Simulation summary

formula, case, theory, remark, binding energy E_b of the oxygen 1s level with respect to the vacuum level of the surface without adsorbates (calibrated to one measured line) [eV], O 1s chemical shift referenced to the substrate's own O 1s line [eV]
a-SiO₂ with F coverage of 4.1 nm⁻², "surface O atom (bonded to 2 Si, and to Hf of the adsorbate; 0.5 Å below the adsorbate-free surface's top heavy atom) beside intact adsorbed HfCp(NMe2)3, at a coverage of 0.69/nm²", PBEsol ΔSCF on r2SCAN+rVV10 geometries, "its lab check passed, but had no case like this; one small patch, and a learned potential made the glass; the surface is metastable, as it has a lower form", 538.07, -0.70